When CdSnP2 chalcopyrite is calculated with r2SCAN+D3(BJ), the second-order elastic constant C33 is 92.80 GPa, the second-order elastic constant C44 is 43.46 GPa, the Poisson's ratio ν_H in the Hill approximation is 0.298, the longitudinal acoustic velocity (polycrystalline average) is 4.763 km/s, the speed of sound (shear waves, polycrystal) is 2.556 km/s and the Debye temperature (elastic) is 290.1 K. In the lab, it shows a Debye temperature of 264 K (chalcopyrite).
We ran PBEsol on hexagonal LaRu3B2 in P6/mmm and found that its second-order elastic constant C33 is 368.9 GPa, its second-order elastic constant C44 is 102.8 GPa, its Poisson's ratio ν_H in the Hill approximation is 0.303, its longitudinal acoustic velocity (polycrystalline average) is 6.178 km/s, its speed of sound (shear waves, polycrystal) is 3.287 km/s and its Debye temperature (elastic) is 461.5 K.
We ran PBEsol on NaLiTaNbO6 in R3 and found that its second-order elastic constant C33 is 228.2 GPa, its second-order elastic constant C44 is 63.05 GPa, its maximum phonon frequency at Γ (simulation cell) is 908.4 cm-1, its NaLiNb2O6–NaLiTa2O6 mixing energy (R3 endmembers as reference) is 1.700 meV per atom, its Poisson's ratio ν_H in the Hill approximation is 0.250 and its longitudinal acoustic velocity (polycrystalline average) is 5.993 km/s.
We ran PBEsol on tetragonal CdAlGaTe4 in I-4 and found that its second-order elastic constant C33 is 48.14 GPa, its second-order elastic constant C44 is 25.41 GPa, its maximum phonon frequency at Γ (simulation cell) is 325.3 cm-1, its CdAl2Te4–CdGa2Te4 mixing energy (I-4 endmembers as reference) is 2.462 meV per atom, its Poisson's ratio ν_H in the Hill approximation is 0.260 and its longitudinal acoustic velocity (polycrystalline average) is 3.139 km/s.
When rhombohedral Si4GeSn3 in R3m is calculated with LDA, the second-order elastic constant C33 is 147.7 GPa, the second-order elastic constant C44 is 41.57 GPa, the Poisson's ratio ν_H in the Hill approximation is 0.229 and the empirically predicted hardness H_V is 6.921 GPa.
When TaWS4 in P-6m2 is calculated with rev-vdW-DF2, the second-order elastic constant C33 is 56.95 GPa, the second-order elastic constant C44 is 12.14 GPa and the Poisson's ratio ν_H in the Hill approximation is 0.247.
We ran r2SCAN on hexagonal ThRu3B2 in P6/mmm and found that its second-order elastic constant C33 is 403.5 GPa, its second-order elastic constant C44 is 88.73 GPa, its Poisson's ratio ν_H in the Hill approximation is 0.303, its longitudinal acoustic velocity (polycrystalline average) is 5.833 km/s, its speed of sound (shear waves, polycrystal) is 3.101 km/s and its Debye temperature (elastic) is 433.2 K.
When rhombohedral MgZnHfSnO6 in R3 is calculated with PBEsol, the second-order elastic constant C33 is 258.5 GPa, the second-order elastic constant C44 is 83.48 GPa, the maximum phonon frequency at Γ (simulation cell) is 723.3 cm-1, the Zn2HfSnO6–Mg2HfSnO6 mixing energy (R3 endmembers as reference) is 0.806 meV per atom, the Poisson's ratio ν_H in the Hill approximation is 0.293 and the longitudinal acoustic velocity (polycrystalline average) is 6.379 km/s.